DFT results

Within BEEF-vdW, the (10-10) surface of TaRuCo [P63/mmc] (14.6 Å film) is found to have a work function φ of 4.20 eV. The (11-20) surface of GePbC [P-3m1] (t_film = 3.9 Å) was studied in DFT-LDA, where its work function φ equals 4.72 eV. Within GGA-PBEsol, a (110) film of Pd5Sn (about 9 Å thick ({111} on the underlying cubic axes), with Ni for the outermost Pd) is found to have a work function φ of 4.86 eV. Within vdW-DF-cx, the (010) surface of Sn4Pd2La3 [C2/m] (t_film = 4.7 Å) is found to have a work function φ of 2.85 eV. Within WC, the (11-20) surface of AlCuZr [P-6m2] (t_film = 4.2 Å) is found to have a work function φ of 3.91 eV. The (11-20) surface of PdRh2Ru [R-3m] (t_film = 8.0 Å) was studied in GGA-PBEsol, where its work function φ equals 4.66 eV. Within optPBE-vdW, a thin film exposing the (110) face of Al4Mn (t_film ≈ 9 Å, surface ∥ parent {210}_cubic, outermost Al → Tl) is found to have a work function φ of 4.24 eV. Within r2SCAN+rVV10, the (100) surface of Ni4Ta3 [I4/mmm] (t_film = 6.3 Å) is found to have a work function φ of 4.23 eV. The (100) surface of Sn2InY2 [P4/mbm] (t_film = 11.6 Å) was studied in DFT-LDA, where its work function φ equals 3.59 eV. The (110) surface of Mg4IrCu [P4/mmm] (9.1 Å film) was studied in HSE03, where its work function φ equals 4.02 eV. Within rev-vdW-DF2, the (001) surface of Ag3TeS3 [P21/m] (8.1 Å film) is found to have a work function φ of 5.12 eV. Within r²SCAN, a (10-10) film of ScRuIn (about 11 Å thick (on the ordered crystal's own axes), with Si for the outermost In) is found to have a work function φ of 4.16 eV. Within GGA-PBEsol, the (100) surface of FeTaSi [Pnma] (t_film = 6.1 Å) is found to have a work function φ of 5.03 eV. The (11-20) surface of SrLaAg2Ge2 [P-3m1] (6.8 Å film) was studied in r²SCAN, where its work function φ equals 3.73 eV. Within r²SCAN, the (11-20) surface of GaAu [P63/mmc] (t_film = 9.6 Å) is found to have a work function φ of 4.46 eV. The (010) surface of ordered Mg0.25Zn0.75O [P21/m] (t_film = 4.5 Å) was studied in EV93, where its work function φ equals 4.04 eV. The (100) surface of La4RuAu [C2/c] (8.3 Å film) was studied in GGA-PBEsol, where its work function φ equals 2.57 eV. Within HSE, the (100) surface of TiW2NbO8 [Cmmm] (10.1 Å film) is found to have a work function φ of 3.93 eV. The (11-20) surface of NiTe [R3m] (5.2 Å film) was studied in HSE, where its work function φ equals 4.92 eV. Within GGA-PBEsol, the (11-20) surface of ordered Hf0.5Ti0.5VN2 [R3m] (t_film = 7.5 Å) is found to have a work function φ of 3.51 eV. The (100) surface of InPt4 [I4/m] (t_film = 6.3 Å) was studied in r2SCAN+SOC, where its work function φ equals 5.00 eV. The (100) surface of CuNiZr4 [I422] (t_film = 9.8 Å) was studied in r²SCAN, where its work function φ equals 3.11 eV. The (110) surface of CaLa3Pt2 [Pmc21] (13.0 Å film) was studied in GGA-PBEsol, where its work function φ equals 2.68 eV. Within GGA-PBEsol, the (110) surface of Ni2Ti3 [P4/mmm] (t_film = 8.4 Å) is found to have a work function φ of 3.94 eV.